Simulation summary

DFT-PBEsol run on WMo2Co2(110) slab (No. 107), 10.9 Å thick layer (remark: doubtful) finished: density of states within about 0.2 eV of the Fermi level = 1.036 states/eV per atom, spin polarisation near the Fermi level = -1.36 %, largest spin moment on one atom = 0.724 μB
rVV10 run on TaNb2WS8 (No. 25), substitutional Br on the S site (BrS) (next to 1 Nb and 2 Ta), 1/16 substitution finished: density of states within about 0.4 eV of the Fermi level = 0.471 states/eV per atom